Formula & Symmetry & Case & Theory & Remark & Result \\
\hline
orthorhombic ScZr$_5$Rh$_6$ & Cmmm & (010) surface, 13.8 Å film & GGA-PBEsol & - & average DOS within approximately ±0.2 eV of the Fermi level 0.643 states/eV per atom \\
Y$_5$RuCu$_4$ & - & thin (110)-oriented layer, about 7 Å thick, with Au for the outermost Cu & HSE06 hybrid DFT & - & average DOS within approximately ±0.2 eV of the Fermi level 0.606 states/eV per atom \\
monoclinic Y$_6$CSe$_5$ & C2/m & (010) surface, 17.8 Å film & r2SCAN+SOC & - & average DOS within approximately ±0.2 eV of the Fermi level 0.537 states/eV per atom \\
orthorhombic La$_4$GeP$_2$ & Cmcm & (010) surface, 13.7 Å film & DFT-LDA & - & average DOS within approximately ±0.2 eV of the Fermi level 0.706 states/eV per atom \\
monoclinic Co$_2$Hf$_3$Ge$_4$ & C2/m & (010) surface, 6.0 Å film & DFT-LDA & - & average DOS within approximately ±0.2 eV of the Fermi level 0.887 states/eV per atom; spin polarization P close to the Fermi level -11.93 %; maximum local spin moment 0.504 μ_B \\
orthorhombic BaNiSi & Cmce & (001) surface, 7.5 Å film & r2SCAN+rVV10 & - & average DOS within approximately ±0.2 eV of the Fermi level 0.710 states/eV per atom \\
CoCu7 & P21/m & (010) surface, 3.7 Å film & HSE06 hybrid DFT & - & average DOS within approximately ±0.2 eV of the Fermi level 0.224 states/eV per atom \\
tetragonal GdScSi & I4/mmm & (100) surface, 8.3 Å film & PBEsol+SOC & - & average DOS within approximately ±0.2 eV of the Fermi level 1.415 states/eV per atom; maximum local spin moment 6.928 μ_B; largest orbital moment magnitude on any atom 0.113 μ_B \\
orthorhombic ScNiAl$_2$ & Cmcm & (001) surface, 6.6 Å film & HSE06 hybrid DFT & - & average DOS within approximately ±0.2 eV of the Fermi level 0.530 states/eV per atom \\
monoclinic Zr$_2$CoGa & P2$_1$/m & (100) surface, 10.2 Å film & r2SCAN meta-GGA & - & average DOS within approximately ±0.2 eV of the Fermi level 0.569 states/eV per atom \\
tetragonal Ti$_2$VC$_3$ & I4/mmm & (100) surface, 6.0 Å film & r2SCAN meta-GGA & - & average DOS within approximately ±0.2 eV of the Fermi level 0.487 states/eV per atom \\
tetragonal BaAg$_2$BiAs & P4/nmm & (100) surface, 7.0 Å film & HSE06 hybrid DFT & doubtful & average DOS within approximately ±0.2 eV of the Fermi level 0.383 states/eV per atom \\
rhombohedral Co$_3$Al$_4$ & R3m & - & r2SCAN meta-GGA & - & average DOS within approximately ±0.2 eV of the Fermi level 0.483 states/eV per atom; spin polarization P close to the Fermi level -28.30 %; maximum local spin moment 1.807 μ_B \\
tetragonal Sc$_2$Cu$_2$In & P4/mbm & (100) surface, 14.3 Å film & WC & - & average DOS within approximately ±0.2 eV of the Fermi level 0.877 states/eV per atom \\
tetragonal Sc$_2$HfP$_2$ & P4/mbm & (101) surface, 12.7 Å film & GGA-PBEsol & - & average DOS within approximately ±0.2 eV of the Fermi level 0.836 states/eV per atom \\
cubic HfPtNiIn & F$\bar{4}$3m & (110) surface, 6.8 Å film & HISS+SOC & - & average DOS within approximately ±0.2 eV of the Fermi level 0.357 states/eV per atom \\
hexagonal Ti$_2$PBi & P6$_3$/mmc & (11$\bar{2}$0) surface, 5.4 Å film & GGA-PBEsol & - & average DOS within approximately ±0.2 eV of the Fermi level 0.546 states/eV per atom \\
orthorhombic BaSrGe$_3$ & Cmcm & (001) surface, 10.5 Å film & HISS & - & average DOS within approximately ±0.2 eV of the Fermi level 0.321 states/eV per atom \\
monoclinic Ta$_5$Mo & C2/m & (100) surface, 9.8 Å film & r2SCAN+SOC & - & average DOS within approximately ±0.2 eV of the Fermi level 0.932 states/eV per atom \\
monoclinic Zr$_3$TiMo$_2$N$_6$ & C2/m & (100) surface, 15.5 Å film & HSE03 & - & average DOS within approximately ±0.2 eV of the Fermi level 0.499 states/eV per atom \\
HfZrMo & - & (100) film, about 8 Å thick, with Nb for the outermost Zr & r2SCAN meta-GGA & - & average DOS within approximately ±0.2 eV of the Fermi level 1.174 states/eV per atom \\
tetragonal Hf$_4$NbN$_4$ & I4/m & (001) surface, 6.8 Å film & HSE06 hybrid DFT & - & average DOS within approximately ±0.2 eV of the Fermi level 0.356 states/eV per atom \\
cubic RuCoGaGe & F$\bar{4}$3m & - & AM05 & - & average DOS within approximately ±0.2 eV of the Fermi level 0.472 states/eV per atom; average v$_F$ 2.677 10⁵ m/s \\
trigonal Pt$_3$CuAl$_6$ & P3m1 & (11$\bar{2}$0) surface, 6.3 Å film & optB88-vdW & doubtful & average DOS within approximately ±0.2 eV of the Fermi level 0.384 states/eV per atom \\
orthorhombic Ca$_6$AuZn$_5$ & Cmmm & (010) surface, 15.3 Å film & r2SCAN meta-GGA & - & average DOS within approximately ±0.2 eV of the Fermi level 0.707 states/eV per atom \\
monoclinic Ca$_3$Ni$_2$Sn$_4$ & C2/m & (010) surface, 9.1 Å film & r2SCAN meta-GGA & - & average DOS within approximately ±0.2 eV of the Fermi level 0.595 states/eV per atom \\
monoclinic RbO$_2$F$_2$ & C2/m & (100) surface, 6.7 Å film & GGA-PBEsol & - & average DOS within approximately ±0.2 eV of the Fermi level 0.238 states/eV per atom \\
monoclinic CuP$_4$ & P2$_1$/c & (010) surface, 4.8 Å film & GGA-PBEsol & - & average DOS within approximately ±0.2 eV of the Fermi level 0.438 states/eV per atom \\
Sr$_2$Pd & - & thin (001)-oriented layer, about 10 Å thick & GGA-PBEsol & - & average DOS within approximately ±0.2 eV of the Fermi level 0.615 states/eV per atom \\
tetragonal ZrTaSi & P4/nmm & - & HISS & doubtful & average DOS within approximately ±0.2 eV of the Fermi level 0.298 states/eV per atom \\
MgB2 & - & (10-11) film, about 11 Å thick, with Al for the outermost Mg & GGA-PBEsol & - & average DOS within approximately ±0.2 eV of the Fermi level 0.245 states/eV per atom \\
monoclinic SrFeN$_2$ & P2$_1$/c & (001) surface, 12.3 Å film & r2SCAN+rVV10 & - & average DOS within approximately ±0.2 eV of the Fermi level 0.496 states/eV per atom \\